Computed values

Crystal  Space group  System  Theory  Remark  Result
reaction HF* → F* + H* on Al-terminated D023-ZrAl3(110)  -  -  rev-vdW-DF2  this method missed its lab check  activation energy from the adsorbed reactant 0.08 eV; energy of the activated complex relative to the reactant in the gas phase -0.21 eV
all-amorphous Al2O3-on-InGaZn4O7 stack  -  O atom (bonded to 2 Al at 1.77 to 1.90 Å and 1 Ga at 1.86 Å; 0.4 Å into the amorphous Al2O3 from the interface) in a stack  PBEsol ΔSCF on HSE06 geometries  atoms' shifts narrowly missed their lab check; one small model of the interface  core-level shift (CLS) of O 1s from its mean binding energy at interior sites of the amorphous Al2O3 0.63 eV; O 1s XPS shift (initial-state part, referenced to the average peak position inside the amorphous Al2O3 film) 0.99 eV; final-state (relaxation) component of the O 1s chemical shift referenced to the mean peak position inside the amorphous Al2O3 -0.36 eV
gaseous cyclopentanone  -  -  binary-encounter-Bethe (BEB) theory on G0W0 levels//ωB97X-D3(BJ)  this method missed its lab check  peak electron-impact TICS 14.1 Å²
monoclinic zirconium(IV) oxide  P2_1/c, monoclinic  N_O-F_O associate, charge +1, spin 1/2, on the O site with 3 Zr at a mean 2.09 Å and the O site with 3 Zr at a mean 2.09 Å, about C1 symmetry, nucleus: O with 3 Zr at 2.06 to 2.15 Å, 2.87 Å from the atom with the most spin  HSE  this charge is never the stable one  ¹⁷O principal hyperfine coupling constant (smallest in magnitude) -0.78 MHz; ¹⁷O A-tensor eigenvalue of intermediate magnitude -1.01 MHz; ¹⁷O principal hyperfine coupling constant (largest in magnitude) -11.2 MHz; core spin-polarisation contribution to A_iso(¹⁷O) 2.73 MHz
reaction Sc(Me-amd)2* → Sc(CH3NC(CH3)NCH2)(Me-amd)* + H* on Sc/Si-terminated ScSi(010) (axes c < a < b)  -  Me-amd: N,N'-dimethylacetamidinate  RPBE//rev-vdW-DF2  -  activation energy from the adsorbed reactant 1.08 eV
aqueous conversion of [MoO(C6H4O2)(OH)(H2O)] (distorted trigonal bipyramidal, doublet, ligand bound by 2 phenolic O) to [MoO(C6H4O2)(OH)(H2O)2] (octahedral, doublet, ligand bound by 2 phenolic O)  -  balanced by liquid water; ligand, in any protonation state: catecholate  LC-ωPBE-D3(BJ)/SMD//B3LYP-D4 with no outer waters  not checked against measurements  Gibbs energy change under standard-state conditions at 25 °C 9.4 kJ/mol
β-Si3N4(0001) (NH2: 6.0/nm², NH: 6.0/nm²)  -  reaction Ta-N-H* + AlMe3 → Ta-N-AlMe2* + CH4 (next cycle's ligand exchange; following N-H* + TaCl5 → N-TaCl4* + HCl and then N-TaCl4* + NH3 → N-TaCl3(NH2)* + HCl and then N-TaCl3(NH2)* + NH3 → N-TaCl2(NH2)2* + HCl and then N-TaCl2(NH2)2* + NH3 → N-TaCl(NH2)3* + HCl and then N-TaCl(NH2)3* + NH3 → N-Ta(NH2)4* + HCl; the grafted Ta is bonded to one NH of the surface), 1.50 nm² cell  HSE06-D3(BJ)//r²SCAN+rVV10 with a ωB97M-V cluster correction  not checked against measurements  pre-reaction adsorption energy (negative = energetically favorable) -1.74 eV; E(separated products) − E(separated reactants) -2.30 eV; reaction energy ΔEr before product desorption, referenced to the separated reactants -2.40 eV; energy of desorption of the volatile reaction product 0.10 eV
hydroxylated monoclinic HfO2 (-111) facet with 2.3 terminal OH and 2.3 μ-OH groups per nm²  -  surface Hf atom (bonded to 7 O, and to N of the adsorbate; 1.9 Å below the adsorbate-free surface's top heavy atom) beside reacted W(NtBu)2(NMe2)2 (turned into C12H31N4OW (with OH from the slab, on Hf and O)), coverage 0.57 per nm²  HSE06 ΔSCF on r²SCAN+rVV10 geometries  its lab check passed, but had no case like this; its calibration, in a metal, may not carry over; other products may be lower; less sure for a transition metal in a compound  Hf 4f7/2 core-level binding energy (CLBE, from the surface's pre-adsorption vacuum level, aligned to one measured peak) 21.48 eV
non-crystalline In-Ga oxide of metal composition In:Ga = 1:5  -  O atom (bonded to 3 Ga; 2.64 Å from the defect) at an O vacancy holding one H (charge -1; as H on metal; the missing O was bonded to 3 Ga; nearest metals Ga at 1.4 Å, Ga at 1.9 Å, Ga at 2.0 Å, Ga at 3.2 Å and Ga at 3.5 Å)  LAK on r²SCAN geometries  such values missed their lab check; a learned potential made the glass; metals trap two of the electrons, and in HSE06 such forms are almost never as stable as charge +1  ¹⁷O quadrupolar coupling constant C_Q 4.83 MHz
one S atom on free-standing pristine monolayer 1H-MoS2  -  where it lands  r²SCAN+rVV10  -  guest harmonic frequency ω (highest mode, sheet held rigid) 455 cm⁻¹; harmonic wavenumber ν̃ of the 2nd highest guest mode (rigid membrane) 113 cm⁻¹; harmonic wavenumber ν̃ of the 3rd highest guest mode (rigid sheet) 110 cm⁻¹
amorphous-phase HfSiO4  -  reaction Si-O + HCl → Si-Cl + H-O of one molecule with one Si-O bond, at one 1.57 Å bond picked for a low transition state, with the attacked Si bonded to 4 O, and the leaving O to 1 Si and 1 Hf at an angle of 163° to the bond  r²SCAN+rVV10  this method missed its lab check on reaction energies; a learned potential made the glass; other bonds change too; the search is unsure in glasses with a metal; the molecule splits at another bond first; the attacked bond doesn't fully break  Gibbs energy of reaction ΔrG (25 °C, all partial pressures 1 bar) 1.18 eV; Gibbs energy of reaction ΔrG (400 °C, all partial pressures 1 bar) 1.78 eV; Gibbs energy of reaction ΔrG (900 °C, all partial pressures 1 bar) 2.56 eV
WO3  P21/c  Zn on W's site  DD-RSH-CAM  this charge state isn't settled  dNN(Zn–O) at q = +2 1.82 Å; displacement of Zn from the lattice site in charge state +2 1.08 Å; dNN(Zn–O) at q = +1 1.85 Å; displacement of Zn from the lattice site in charge state +1 0.76 Å; dNN(Zn–O) at q = 0 1.85 Å; displacement of Zn from the lattice site in charge state 0 0.68 Å